{"compound": "Ge2As2O7", "space_group": "No. 2", "method": "the study of doping limits (r²SCAN, against HSE06's band edges)", "E_CBM − E_pin for n-type doping [eV]": 1.69}
{"compound": "ordered Mg0.2Cd0.8Se", "space_group": "No. 82", "method": "the study of doping limits (r²SCAN+rVV10, against HSE06's band edges)", "E_CBM − E_pin for n-type doping [eV]": -0.67, "Fermi-level limit for hole doping, measured upward from the top of the valence band [eV]": 0.05, "lower of the two doping limits, each measured into the gap from its band edge [eV]": -0.67}
{"compound": "InKGe4Se6S4", "space_group": "No. 20", "method": "the study of doping limits (r²SCAN+rVV10, against HSE06's band edges)", "E_CBM − E_pin for n-type doping [eV]": 1.01}
{"compound": "Ga2AuCsS4", "space_group": "No. 10", "method": "the study of doping limits (r²SCAN+rVV10, against HSE06's band edges)", "E_CBM − E_pin for n-type doping [eV]": 1.92}
{"compound": "BeHgS2", "space_group": "No. 122", "method": "the study of doping limits (r²SCAN, against HSE06's band edges)", "E_CBM − E_pin for n-type doping [eV]": 0.50, "Fermi-level limit for hole doping, measured upward from the top of the valence band [eV]": 0.06, "lower of the two doping limits, each measured into the gap from its band edge [eV]": 0.06}
{"compound": "Na2PSe2S", "space_group": "No. 12", "method": "the study of doping limits (r²SCAN+rVV10, against HSE06's band edges)", "E_CBM − E_pin for n-type doping [eV]": 0.75, "Fermi-level limit for hole doping, measured upward from the top of the valence band [eV]": 0.62}
{"compound": "indium oxide hydroxide", "space_group": "No. 31", "method": "the study of doping limits (r²SCAN, against HSE06's band edges)", "E_CBM − E_pin for n-type doping [eV]": -0.38}
{"compound": "Sn7TiO16", "space_group": "No. 69", "method": "the study of doping limits (r²SCAN, against HSE06's band edges)", "E_CBM − E_pin for n-type doping [eV]": -1.19}
{"compound": "ordered Sn0.2Ge0.4Si0.4", "space_group": "No. 82", "method": "the study of doping limits (r²SCAN+rVV10, against HSE06's band edges)", "E_CBM − E_pin for n-type doping [eV]": -0.41, "Fermi-level limit for hole doping, measured upward from the top of the valence band [eV]": -1.35}
{"compound": "Sr3PdO4", "space_group": "Pmmm", "method": "the study of doping limits (r²SCAN, against HSE06's band edges)", "E_CBM − E_pin for n-type doping [eV]": 0.06}
{"compound": "CdLi6Ge3Te2Se4S4", "space_group": "No. 7", "method": "the study of doping limits (r²SCAN, against HSE06's band edges)", "E_CBM − E_pin for n-type doping [eV]": 1.01, "Fermi-level limit for hole doping, measured upward from the top of the valence band [eV]": 0.98, "lower of the two doping limits, each measured into the gap from its band edge [eV]": 0.98}
{"compound": "CaSrKNF2", "space_group": "No. 11", "method": "the study of doping limits (r²SCAN, against HSE06's band edges)", "E_CBM − E_pin for n-type doping [eV]": 0.97, "Fermi-level limit for hole doping, measured upward from the top of the valence band [eV]": 0.88, "lower of the two doping limits, each measured into the gap from its band edge [eV]": 0.88}
{"compound": "Sn3Zn2CdN6", "space_group": "No. 5", "method": "the study of doping limits (r²SCAN+rVV10, against HSE06's band edges)", "E_CBM − E_pin for n-type doping [eV]": -1.63, "Fermi-level limit for hole doping, measured upward from the top of the valence band [eV]": 1.40}
{"compound": "Ca3TeSe2", "space_group": "P-3m1", "method": "the study of doping limits (r²SCAN+rVV10, against HSE06's band edges)", "E_CBM − E_pin for n-type doping [eV]": -1.19, "Fermi-level limit for hole doping, measured upward from the top of the valence band [eV]": -0.58, "higher of the two doping limits, each measured into the gap from its band edge [eV]": -0.58}
{"compound": "GaCd2AgSe2S2", "space_group": "No. 8", "method": "the study of doping limits (r²SCAN+rVV10, against HSE06's band edges)", "E_CBM − E_pin for n-type doping [eV]": 0.21, "Fermi-level limit for hole doping, measured upward from the top of the valence band [eV]": 0.42}
{"compound": "Ti5Ba6OS15", "space_group": "No. 20", "method": "the study of doping limits (r²SCAN, against HSE06's band edges)", "E_CBM − E_pin for n-type doping [eV]": -0.63, "Fermi-level limit for hole doping, measured upward from the top of the valence band [eV]": 0.57}
{"compound": "MgCu2I4", "space_group": "No. 164", "method": "the study of doping limits (r²SCAN+rVV10, against HSE06's band edges)", "E_CBM − E_pin for n-type doping [eV]": 2.10}
{"compound": "ZrZnCs2Se4", "space_group": "No. 70", "method": "the study of doping limits (r²SCAN+rVV10, against HSE06's band edges)", "E_CBM − E_pin for n-type doping [eV]": 0.83, "Fermi-level limit for hole doping, measured upward from the top of the valence band [eV]": 0.07, "higher of the two doping limits, each measured into the gap from its band edge [eV]": 0.83}
{"compound": "chalcopyrite BeGeP2", "method": "the study of doping limits (r²SCAN, against HSE06's band edges)", "E_CBM − E_pin for n-type doping [eV]": -0.20, "Fermi-level limit for hole doping, measured upward from the top of the valence band [eV]": -0.16, "lower of the two doping limits, each measured into the gap from its band edge [eV]": -0.20}
{"compound": "Cd2SeS", "space_group": "I41/amd", "method": "the study of doping limits (r²SCAN+rVV10, against HSE06's band edges)", "E_CBM − E_pin for n-type doping [eV]": -1.04}
{"compound": "ordered Sn0.75Ge0.25O2", "space_group": "No. 14", "method": "the study of doping limits (r²SCAN, against HSE06's band edges)", "E_CBM − E_pin for n-type doping [eV]": -2.10}
{"compound": "Cs2Ga2TeSe3", "space_group": "P1", "method": "the study of doping limits (r²SCAN, against HSE06's band edges)", "E_CBM − E_pin for n-type doping [eV]": 0.41}
{"compound": "CdCuAgSiTe4", "space_group": "No. 82", "method": "the study of doping limits (r²SCAN, against HSE06's band edges)", "E_CBM − E_pin for n-type doping [eV]": 0.70, "Fermi-level limit for hole doping, measured upward from the top of the valence band [eV]": 0.00}
{"compound": "K2Sn2O3", "space_group": "P41212", "method": "the study of doping limits (r²SCAN+rVV10, against HSE06's band edges)", "E_CBM − E_pin for n-type doping [eV]": 0.03, "Fermi-level limit for hole doping, measured upward from the top of the valence band [eV]": -0.97}
{"compound": "Al5AgS8", "space_group": "No. 111", "method": "the study of doping limits (r²SCAN+rVV10, against HSE06's band edges)", "E_CBM − E_pin for n-type doping [eV]": 1.21, "Fermi-level limit for hole doping, measured upward from the top of the valence band [eV]": 0.50, "lower of the two doping limits, each measured into the gap from its band edge [eV]": 0.50}
{"compound": "Ba3SbBO3", "space_group": "P63/mmc", "method": "the study of doping limits (r²SCAN+rVV10, against HSE06's band edges)", "E_CBM − E_pin for n-type doping [eV]": -0.29}
{"compound": "ZnGeI4", "space_group": "No. 63", "method": "the study of doping limits (r²SCAN, against HSE06's band edges)", "E_CBM − E_pin for n-type doping [eV]": 1.38}
{"compound": "Ni2CdSm4CaO12", "space_group": "No. 2", "method": "the study of doping limits (r²SCAN, against HSE06's band edges)", "E_CBM − E_pin for n-type doping [eV]": 0.69}
{"compound": "ordered Bi2Se1.5S1.5", "space_group": "No. 26", "method": "the study of doping limits (r²SCAN+rVV10, against HSE06's band edges)", "E_CBM − E_pin for n-type doping [eV]": 0.08, "Fermi-level limit for hole doping, measured upward from the top of the valence band [eV]": 0.35}
{"compound": "Ca3GeO", "space_group": "No. 62", "method": "the study of doping limits (r²SCAN, against HSE06's band edges)", "E_CBM − E_pin for n-type doping [eV]": -0.29, "Fermi-level limit for hole doping, measured upward from the top of the valence band [eV]": -0.99}
{"compound": "pyrite-type MgSe2", "method": "the study of doping limits (r²SCAN, against HSE06's band edges)", "E_CBM − E_pin for n-type doping [eV]": 0.82, "Fermi-level limit for hole doping, measured upward from the top of the valence band [eV]": -0.10, "higher of the two doping limits, each measured into the gap from its band edge [eV]": 0.82}
{"compound": "B4As3P", "space_group": "No. 121", "method": "the study of doping limits (r²SCAN, against HSE06's band edges)", "E_CBM − E_pin for n-type doping [eV]": -0.28, "Fermi-level limit for hole doping, measured upward from the top of the valence band [eV]": -0.97}